Computed values

crystal, symmetry, case, method, remark, quadrupole coupling eQVzz/h of ²⁷Al [MHz], field-gradient asymmetry η, net spin on the atom (in its Voronoi cell) [electrons], net s spin on the atom (in its PAW sphere) [electrons], net p spin on the atom (in its PAW sphere) [electrons], net d spin on the atom (in its PAW sphere) [electrons]
wurtzite AlN, P63mc, "Al on N's site, charge -1, spin 1/2, about Cs symmetry, nucleus: Al with 4 N at 1.86 to 1.90 Å, 4.84 Å from the atom with the most spin, mean of 2 alike", HSE06, -, 2.78, 0.51, 0.007, 0.001, 0.003, 0.002
α-alumina, R-3c, "Vac_Al–Ge_Al, charge +1, spin 3/2, about C3 symmetry, nucleus: Al with 6 O at 1.85 to 1.97 Å, 4.0 Å from the atom with the most spin, mean of 3 alike", HSE06, a state with opposed spins is lower; the ground state is unsure, 3.08, 0.66, 0.006, 0.001, 0.003, 0.002